First-principles data

Within HSE06-D3(BJ)//r2SCAN+rVV10, the reaction NH3(g) → NH2* + H* (dissociative adsorption; NH2 goes to the Sc atom and H to the N atom) at two bonded surface atoms (bare Sc and bare N) on clean (10-10)-oriented GaN surface (1.32 nm² supercell) (remark: r2SCAN+rVV10 missed its lab check on barriers) is found to have an energy barrier measured from the adsorbed state of 0.73 eV, an E_TS relative to separated reactants of -0.89 eV and a reverse activation barrier E_a(rev) of 1.06 eV.
Within r2SCAN+rVV10//rev-vdW-DF2, the reaction Zn(C2H5)2* → Zn(C2H5)* + C2H5* on Ir(111) precovered with 4.8 C2H5 per nm² (1.03 nm² cell) (remark: the same calculation in rev-vdW-DF2 missed its lab check on clean surfaces' barriers) is found to have a transition-state energy referenced to the vapour-phase reactant of -0.93 eV and an E_TS(covered) − E_TS(clean), both relative to the gas phase of 1.48 eV.